Calculated properties

Within HSE06, a Pt substitutional complexed with O at an interstitial site in diamond cubic silicon (Fd-3m) (charge -1, spin 1/2, about Cs symmetry, nucleus: Pt with 4 Si at 2.29 to 2.34 Å, part of the defect and with the most spin) (remark: transition-metal guests' couplings missed their lab check; sensitive to the k-mesh; much of the isotropic part may be the PAW potential's error; rough, as it's sensitive to the k-mesh; the orbital term is left out, and may be large) is found to have an isotropic ¹⁹⁵Pt hyperfine coupling constant A<sub>iso</sub> of -442 MHz.